Task: estimate the PET-OMat-S+D3(BJ) (machine-learned potential) result for a two-dimensional structure of 1T-SnSe₂ (1L).
Answer: cleavage energy E_cl 0.37 J/m^2

Q: What does DFT-PBEsol give for CoNiCu in No. 156?
A: The a is 2.462 Å, the c lattice constant is 6.100 Å, the calculated density is 9.393 g/cc, the average nearest-neighbor distance is 2.434 Å and the shortest nearest-neighbor distance is 2.419 Å.

Q: What does DFT (r2SCAN) give for LiB₄Ge in No. 47?
A: The DOS within ~0.4 eV of E_F is 0.240 states/eV per atom.

Q: What does DFT-PBE give for a neutral missing B atom (site 1 of 2) in Mg₂AlB₆ in No. 191 (supercell size: 36 atoms)?
A: The DOS within ~0.4 eV of E_F is 0.175 states/eV per atom.

Q: What does DFT-PBE give for the (0 0 1) face of white tin (Sn) (4.0-Å-thick slab)?
A: The surface formation energy is 0.45 J/m^2.
Measurements on Sn (I41/amd) find a mean surface energy of 0.68 J/m² (at the melting point).

Task: estimate the HSEsol result for the (11-20) surface of Ga4P2AsSb in R3m (10.2 Å film).
Answer: calculated E_gap 1.16 eV

Task: estimate the DFT-PBEsol result for the (1 0 1) face of Ce₂BiO₂ in No. 139 (7.6-Å-thick slab).
Answer: surface formation energy 0.97 J/m^2

Task: estimate the LAK result for a two-dimensional structure of In₄Te₂SeS (remark: doubtful: it includes the strain energy of another functional's geometry).
Answer: heat of formation -0.60 eV atom⁻¹

Task: estimate the MACE-MPA-0 (machine-learned potential) result for the (11-20) face of TiNbAlC in No. 187 (7.7-Å-thick slab).
Answer: surface formation energy 2.35 J/m^2

Q: What does DFT-PBEsol give for a neutral missing Ti atom in TiHfCN in No. 160 (supercell size: 28 atoms)?
A: The DOS within ~0.4 eV of E_F is 0.197 states/eV per atom.

Task: estimate the PET-OMat-S (machine-learned potential) result for Mg₃Cd₂Be₂ZnS₈ in No. 3.
Answer: bulk modulus B_0 63 GPa

Q: What does DFT-PBE give for the (0 0 1) face of Co in No. 227 (5.9-Å-thick slab) (remark: doubtful: it includes the strain energy of another functional's geometry)?
A: The surface formation energy is 2.76 J/m^2.
In the lab, Co (Fm-3m) shows a mean surface energy of 2.282 J/m² (high temperature, near melting point).